Task: estimate the MACE-MPA-0 (machine-learned potential) result for Sn2InCo9 [P-3m1].
Answer: bulk modulus 175 GPa

Task: estimate the PBEsol result for NbRu4Al [F-43m].
Answer: bulk modulus 255 GPa

Task: estimate the MACE-MPA-0 (machine-learned potential) result for Ga2Ge2O7 [C2/c].
Answer: bulk modulus 89 GPa

Task: estimate the MACE-MPA-0 (machine-learned potential) result for BiSnIn3 [P21/m] (remark: doubtful: it relaxed to a cell whose proportions differ from the given one's by over 8%).
Answer: bulk modulus 35 GPa

Task: estimate the PBEsol result for Al5Ni2Ta [I4/mmm] (6 GPa).
Answer: bulk modulus 175 GPa

Q: What does PET-OMAD-S (machine-learned potential) give for YAu3As2 [C2/m]?
A: The bulk modulus is 92 GPa.

Q: What does GFN1-xTB (tight binding) give for Ag8Zr [I4/mmm]?
A: The bulk modulus is 101 GPa.

Task: estimate the PBEsol result for Mg2GeS4 [Fd-3m].
Answer: bulk modulus 76 GPa

Task: estimate the PBEsol result for InCuCo [I4mm].
Answer: bulk modulus 150 GPa

Experimentally, CuInTe2 (I-42d) has a bulk modulus of 45.4 GPa (chalcopyrite).
Task: estimate the optB88-vdW result for chalcopyrite copper indium telluride.
Answer: bulk modulus 43 GPa

Task: estimate the MACE-MPA-0 (machine-learned potential) result for Ga5AsSe4 [Immm].
Answer: bulk modulus 57 GPa

Task: estimate the PET-OMat-S (machine-learned potential) result for Ta8Ge [I4/mmm] (in the unit cell of Ta8In).
Answer: bulk modulus 152 GPa

Task: estimate the r2SCAN result for Cu2SrS2 [I4/mmm].
Answer: bulk modulus 77 GPa

Q: What does LDA give for CuPdCo4 [P-6]?
A: The bulk modulus is 243 GPa.

Q: What does r2SCAN give for USbSe [P4/nmm]?
A: The bulk modulus is 70 GPa.

Task: estimate the MACE-MPA-0 (machine-learned potential) result for Zn2AgLa [Fm-3m].
Answer: bulk modulus 63 GPa